DFT results

HSE06 predicts that an O vacancy (charge +1; the missing O was bonded to 2 In and 1 Ga; nearest metals In at 1.9 Å, In at 2.0 Å, Ga at 2.6 Å, Ga at 2.7 Å and In at 3.5 Å) in amorphous InGaZnO4 (remark: not checked against measurements; a learned potential made the glass) has an Eq − ½(E_(q−1) + E_(q+1)) (> 0: charge state q never stable) of -0.01 eV. one-shot HSE06 on r2SCAN+rVV10 orbitals and geometries predicts that an unsupported (112) nanosheet comprising 8 cationic layers of t-ZrO2 (P42/nmc) (reference cell for hkl: 3.6 × 3.6 × 5.2 Å, adsorbate loading per face: 2 H2O per 37 Å²) (remark: not checked against measurements; it may have no barrier to the lower form; sensitive to the arrangement of H; only metastable; the k-mesh can miss a band edge) has an ionisation energy (mean of both faces) of 7.72 eV, an EA (average of both surfaces) of 1.75 eV and a calculated energy band gap (counting any surface states) of 6.0 eV. ωB97M-V//r2SCAN+rVV10 predicts that the etch reaction ZrF4(s) + 4 NH3(g) → Zr(NH2)4(g) + 4 HF(g) of bulk ZrF4 (space group C2/c) (remark: only r2SCAN+rVV10 has a lab check's verdict) has a ΔE_overall per atom removed of 7.73 eV. r2SCAN (VASP) gives Pb_Al at the (111) CTB in Al (space group Fm-3m) a Q_Bader(Pb), site nearest the fault plane of -1.0 e, a closest lead–aluminum contact at the position nearest the plane of the fault of 2.924 Å, an off-site shift Δr(Pb) at the site closest to the fault of 0.00 Å, a net atomic charge of Pb from Bader analysis, far from the fault of -1.0 e, a distance from Pb to its nearest Al neighbor in the bulk-like region far from the fault of 2.924 Å and an off-site shift Δr(Pb) at a site remote from the fault of 0.00 Å.